First-principles data

PBEsol on HSE06 bands + SOC run on Mg3CdS4 (Cmmm) finished: electron mobility at 300 K (mean over directions) = 148.4 cm²/(V s)
PBEsol on HSE06 bands + SOC run on Ga2TeSe (R3m), +3% biaxial strain in the (0001) plane finished: electron mobility at 300 K (mean over directions) = 988.8 cm²/(V s), electron mobility at 300 K (in the strained plane, on average) = 803.4 cm²/(V s), electron mobility at 300 K (normal to the strained plane) = 1360 cm²/(V s), hole mobility at 300 K (mean over directions) = 210.8 cm²/(V s), hole mobility at 300 K (in the strained plane, on average) = 100.2 cm²/(V s), hole mobility at 300 K (normal to the strained plane) = 431.9 cm²/(V s)
PBEsol on HSE06 bands + SOC run on MgZnO2 (R-3m), +5.4% shear strain between [0001] and [11-20] finished: electron mobility at 300 K (mean over directions) = 190.5 cm²/(V s)
PBEsol on HSE06 bands + SOC run on tetragonal rubidium potassium magnesium arsenide RbKMg₂As₂ (P4mm) finished: electron mobility at 300 K (mean over directions) = 339.5 cm²/(V s), electron mobility at 300 K (in the basal plane) = 367.9 cm²/(V s), electron mobility at 300 K (along c) = 282.5 cm²/(V s), hole mobility at 300 K (mean over directions) = 24.59 cm²/(V s), hole mobility at 300 K (in the basal plane) = 34.35 cm²/(V s), hole mobility at 300 K (along c) = 5.069 cm²/(V s)
PBEsol on HSE06 bands + SOC run on cubic strontium gold phosphide Sr₂AuP (Fm-3m) finished: electron mobility at 300 K (mean over directions) = 378.6 cm²/(V s), hole mobility at 300 K (mean over directions) = 318.0 cm²/(V s)
PBEsol on HSE06 bands + SOC run on rhombohedral Ca₂SSe (R-3m), under uniaxial strain of -1.5% in the [0001] direction finished: electron mobility at 300 K (mean over directions) = 72.63 cm²/(V s), electron mobility at 300 K (along the stress) = 72.58 cm²/(V s), electron mobility at 300 K (across the stress, on average) = 72.66 cm²/(V s), hole mobility at 300 K (mean over directions) = 34.81 cm²/(V s), hole mobility at 300 K (along the stress) = 30.37 cm²/(V s), hole mobility at 300 K (across the stress, on average) = 37.03 cm²/(V s)
PBEsol on HSE06 bands + SOC run on trigonal Al₃PSb₂ (P3m1), pressure: 4.5 GPa finished: electron mobility at 300 K (mean over directions) = 267.3 cm²/(V s), electron mobility at 300 K (in the basal plane) = 297.7 cm²/(V s), electron mobility at 300 K (along c) = 206.6 cm²/(V s), hole mobility at 300 K (mean over directions) = 817.0 cm²/(V s), hole mobility at 300 K (in the basal plane) = 1127 cm²/(V s), hole mobility at 300 K (along c) = 197.6 cm²/(V s)
PBEsol on HSE06 bands + SOC run on alpha-GaAgO₂ (R-3m), biaxial ε∥ = -3%, (0001) plane finished: electron mobility at 300 K (mean over directions) = 212.9 cm²/(V s), electron mobility at 300 K (in the strained plane, on average) = 150.7 cm²/(V s), electron mobility at 300 K (normal to the strained plane) = 337.2 cm²/(V s), hole mobility at 300 K (mean over directions) = 42.33 cm²/(V s), hole mobility at 300 K (in the strained plane, on average) = 41.71 cm²/(V s), hole mobility at 300 K (normal to the strained plane) = 43.57 cm²/(V s)
PBEsol on HSE06 bands + SOC run on orthorhombic AlGaB₂P₄ (Amm2) finished: electron mobility at 300 K (mean over directions) = 249.1 cm²/(V s), hole mobility at 300 K (mean over directions) = 596.4 cm²/(V s)
PBEsol on HSE06 bands + SOC run on zinc-blende CdS (F-43m), +1.5% uniaxial strain along [111] finished: electron mobility at 300 K (mean over directions) = 411.2 cm²/(V s), electron mobility at 300 K (along the stress) = 424.0 cm²/(V s), electron mobility at 300 K (across the stress, on average) = 404.7 cm²/(V s), hole mobility at 300 K (mean over directions) = 31.54 cm²/(V s), hole mobility at 300 K (along the stress) = 19.53 cm²/(V s), hole mobility at 300 K (across the stress, on average) = 37.55 cm²/(V s) [experiment: unstrained CdS (hexagonal, P63mc): hole mobility 50 cm²/(V s) (300 K, highest reported); unstrained CdS (sphalerite, F-43m): electron mobility 20 cm²/(V s)]
PBEsol on HSE06 bands + SOC run on orthorhombic Al₄P₃Sb (Amm2) finished: electron mobility at 300 K (mean over directions) = 607.8 cm²/(V s), electron mobility at 300 K (along the stress) = 481.7 cm²/(V s), electron mobility at 300 K (across the stress, on average) = 670.8 cm²/(V s), hole mobility at 300 K (mean over directions) = 308.0 cm²/(V s), hole mobility at 300 K (along the stress) = 653.9 cm²/(V s), hole mobility at 300 K (across the stress, on average) = 135.0 cm²/(V s)
PBEsol on HSE06 bands + SOC run on AlSiS (R-3m) finished: electron mobility at 300 K (mean over directions) = 55.19 cm²/(V s), electron mobility at 300 K (in the basal plane) = 60.11 cm²/(V s), electron mobility at 300 K (along c) = 45.34 cm²/(V s), hole mobility at 300 K (mean over directions) = 84.95 cm²/(V s), hole mobility at 300 K (in the basal plane) = 127.4 cm²/(V s), hole mobility at 300 K (along c) = 0.000 cm²/(V s)
PBEsol on HSE06 bands + SOC run on rhombohedral rubidium rhodium sulfide RbRhS₂ (R-3m) finished: electron mobility at 300 K (mean over directions) = 127.3 cm²/(V s), electron mobility at 300 K (in the basal plane) = 159.8 cm²/(V s), electron mobility at 300 K (along c) = 62.42 cm²/(V s)
PBEsol on HSE06 bands + SOC run on orthorhombic GeSi₇ (Pmm2) finished: electron mobility at 300 K (mean over directions) = 781.1 cm²/(V s), hole mobility at 300 K (mean over directions) = 725.7 cm²/(V s)
PBEsol on HSE06 bands + SOC run on tetragonal indium gallium aluminum phosphide InGaAl₂P₄ (P-42m), under uniaxial strain of +2.4% in the [001] direction finished: electron mobility at 300 K (mean over directions) = 260.8 cm²/(V s), electron mobility at 300 K (along the stress) = 310.7 cm²/(V s), electron mobility at 300 K (across the stress, on average) = 235.8 cm²/(V s), hole mobility at 300 K (mean over directions) = 176.6 cm²/(V s), hole mobility at 300 K (along the stress) = 163.1 cm²/(V s), hole mobility at 300 K (across the stress, on average) = 183.4 cm²/(V s)
PBEsol on HSE06 bands + SOC run on tetragonal In₂BP₃ (I-4m2) finished: electron mobility at 300 K (mean over directions) = 175.9 cm²/(V s), electron mobility at 300 K (in the basal plane) = 210.2 cm²/(V s), electron mobility at 300 K (along c) = 107.3 cm²/(V s), hole mobility at 300 K (mean over directions) = 275.8 cm²/(V s), hole mobility at 300 K (in the basal plane) = 276.6 cm²/(V s), hole mobility at 300 K (along c) = 274.3 cm²/(V s)
PBEsol on HSE06 bands + SOC run on tetragonal magnesium mercury sulfide MgHgS₂ (P-4m2), under uniaxial strain of -2% in the [100] direction finished: electron mobility at 300 K (mean over directions) = 200.7 cm²/(V s), electron mobility at 300 K (along the stress) = 190.0 cm²/(V s), electron mobility at 300 K (across the stress, on average) = 206.0 cm²/(V s)
PBEsol on HSE06 bands + SOC run on AlBN2 (R3m), at 3 GPa finished: electron mobility at 300 K (mean over directions) = 271.8 cm²/(V s), electron mobility at 300 K (in the basal plane) = 237.2 cm²/(V s), electron mobility at 300 K (along c) = 340.9 cm²/(V s)
PBEsol on HSE06 bands + SOC run on CdAlSbTe (R3m) finished: electron mobility at 300 K (mean over directions) = 2233 cm²/(V s), electron mobility at 300 K (in the basal plane) = 2341 cm²/(V s), electron mobility at 300 K (along c) = 2018 cm²/(V s), hole mobility at 300 K (mean over directions) = 292.1 cm²/(V s), hole mobility at 300 K (in the basal plane) = 372.4 cm²/(V s), hole mobility at 300 K (along c) = 131.3 cm²/(V s)
PBEsol on HSE06 bands + SOC run on cubic Ta-Pt-Tl compound TaPtTl (F-43m) finished: electron mobility at 300 K (mean over directions) = 125.8 cm²/(V s), hole mobility at 300 K (mean over directions) = 313.9 cm²/(V s)
PBEsol on HSE06 bands + SOC run on cubic CdTe finished: electron mobility at 300 K (mean over directions) = 1176 cm²/(V s), electron mobility at 300 K (along the stress) = 1176 cm²/(V s), electron mobility at 300 K (across the stress, on average) = 1176 cm²/(V s), hole mobility at 300 K (mean over directions) = 87.68 cm²/(V s), hole mobility at 300 K (along the stress) = 87.68 cm²/(V s), hole mobility at 300 K (across the stress, on average) = 87.68 cm²/(V s) [experiment: electron mobility 1000 cm²/(V s) (298 K), hole mobility 100 cm²/(V s) (zinc blende, approximate)]
PBEsol on HSE06 bands + SOC run on SrZrO2S (P4mm) finished: electron mobility at 300 K (mean over directions) = 43.17 cm²/(V s), electron mobility at 300 K (in the basal plane) = 17.92 cm²/(V s), electron mobility at 300 K (along c) = 93.66 cm²/(V s)
PBEsol on HSE06 bands + SOC run on orthorhombic scandium gallium nitride Sc₂GaN₃ (Immm), biaxial ε∥ = -1.2%, (001) plane finished: electron mobility at 300 K (mean over directions) = 293.2 cm²/(V s), electron mobility at 300 K (in the strained plane, on average) = 221.2 cm²/(V s), electron mobility at 300 K (normal to the strained plane) = 437.3 cm²/(V s), hole mobility at 300 K (mean over directions) = 181.0 cm²/(V s), hole mobility at 300 K (in the strained plane, on average) = 209.3 cm²/(V s), hole mobility at 300 K (normal to the strained plane) = 124.5 cm²/(V s)
PBEsol on HSE06 bands + SOC run on In2S3 (Imm2), +2% uniaxial strain along [100] finished: electron mobility at 300 K (mean over directions) = 169.6 cm²/(V s), electron mobility at 300 K (along the stress) = 152.2 cm²/(V s), electron mobility at 300 K (across the stress, on average) = 178.2 cm²/(V s) [experiment: In2S3 (I41/amd): electron mobility 17.6 cm²/(V s) (n-type)]